Calculated properties

formula	theory	remark	closest Si separation at the energetically most favourable adsorption site [Å]	vertical adatom height in the most favourable adsorption site, referenced to the clean surface's outermost atom [Å]	absolute Hirshfeld spin moment of the adatom at its most stable site [μB]
single W atom adsorbed on the Cl-passivated Si(100)-2×1 surface with one Cl per dimer atom	r2SCAN+rVV10	the adatom is metastable, as it's lower once it enters or rearranges the surface; it lies within the top layers, so is no ordinary adatom	2.35	-1.97	0.00